First-principles data

Calculations on BaAgTeF (space group R-3m) with r2SCAN+rVV10 yield an average volume per atom of 26.6 A^3/atom.
With r2SCAN+rVV10, we obtain for cubic Cs₂TlBiSe₃ (space group P2₁3, no. 198) an average volume per atom of 36.8 A^3/atom.
With r2SCAN meta-GGA, we obtain for the triclinic Mg₉In₁₄GeS₃₂ (001) surface (space group P1, no. 1) a surface energy γ of 0.42 J m⁻².
With r2SCAN meta-GGA, we obtain for the cubic Ag₃TaS₄ (100) surface (space group P4̄3m, no. 215) (remark: may be polar) a surface energy γ of 0.50 J m⁻².
Calculations on rhombohedral MgHfO₃ (space group R3c, no. 161) with HSE06 hybrid DFT yield a theoretical minimum direct band gap of 6.94 eV and a bandgap calculated with spin–orbit coupling (SOC) of 6.90 eV.
With r2SCANh, we obtain for monoclinic Zn₁₆ReP₇N₂₄ (space group Cm, no. 8) a ΔE_f of -0.49 eV/atom.
With the study of a defect (r2SCAN+rVV10, against HSE06's band edges), we obtain for a Hᵢ center in trigonal TeSe₃ (space group P3₁21, no. 152) an E_f(defect) at E_F = (E_V + E_C)/2 for the most favorable chemical potentials of 1.37 eV.
Calculations on the tetragonal HfGa₂Al (100) surface (space group I4/mmm, no. 139) with r2SCAN meta-GGA yield an electron work function of 4.13 eV.
With r2SCAN meta-GGA, we obtain for monoclinic YNiZn₁₁ (space group C2/m, no. 12) a modulus of rigidity of 52 GPa and an elastic modulus of 133 GPa.
Calculations on orthorhombic La₂BeB₇ (space group Pnma, no. 62) with r2SCAN+rVV10 yield a density of 5.07 g/cm^3, an energy above the convex hull of competing phases of 41 meV per atom, an E_coh of 6.18 eV/atom and an electronic DOS g(E_F) of 0.20 per eV per atom.
With r2SCAN meta-GGA, we obtain for monoclinic BaAg₄PbGe₂S₈ (space group C2, no. 5) a density of 5.24 g/cm^3, an energy above the convex hull of competing phases of 5 meV per atom and an E_coh of 3.63 eV/atom.
With r2SCAN+rVV10, we obtain for monoclinic Bi₂S (space group P2/m, no. 10) a bulk modulus B_0 of 34 GPa.
With r2SCAN meta-GGA, we obtain for monoclinic MnTiN₂ (space group P2/c, no. 13) a bulk modulus B_0 of 194 GPa.
With HSEsol, we obtain for orthorhombic K₄₀Cu₇SbO₁₆Se₈ (space group Fmm2, no. 42) a bandgap calculated with spin–orbit coupling (SOC) of 1.63 eV, a density of 2.62 g/cm^3 and an energy above the convex hull of competing phases of 18 meV per atom.
Calculations on the monoclinic N₃SO₂F (100) surface (space group Cc, no. 9) with r2SCAN+rVV10 yield a surface energy γ of 0.17 J m⁻².
Calculations on a Be_Al center in wurtzite AlSb (space group P6₃mc, no. 186) with the study of a defect (r2SCAN, against HSE06's band edges) yield an E_f(defect) at E_F = (E_V + E_C)/2 for the most favorable chemical potentials of -0.01 eV.
With r2SCAN+rVV10, we obtain for orthorhombic HfMoCo₂Si₂ (space group Pmc2₁, no. 26) a ΔE_f of -0.66 eV/atom.
With r2SCAN+rVV10, we obtain for a neutral v_Ba center in tetragonal Ba₂PtH₄ (space group I4/mmm, no. 139) (barium-rich environment) an E_form of 3.83 eV.
Calculations on Ag2SiSe3 (space group Imm2) with r2SCAN meta-GGA yield a bulk modulus B_0 of 50 GPa.
With HSE06 hybrid DFT, we obtain for orthorhombic MgAl₂SnN₄ (space group Pmn2₁, no. 31) a theoretical E_gap of 3.61 eV.
With r2SCAN meta-GGA, we obtain for the monoclinic Sr₅Cu₁₂SnSi₆Se₂₄ (041) surface (space group C2, no. 5) (remark: perhaps lowered by a distortion) a surface energy γ of 0.37 J m⁻².
With r2SCAN+rVV10, we obtain for defect chalcopyrite ZnGa₂Te₄ an average volume per atom of 30.1 A^3/atom.
Calculations on tetragonal Lu₂Zn₆Th₂O₆S₇ (space group P4̄m2, no. 115) with r2SCAN meta-GGA yield an average volume per atom of 18.1 A^3/atom.
Calculations on monoclinic SiO₂ (space group C2/m, no. 12) with r2SCAN+rVV10 yield a STH binding energy of 0.44 eV and an ε_STH − ε_VBM of 1.78 eV.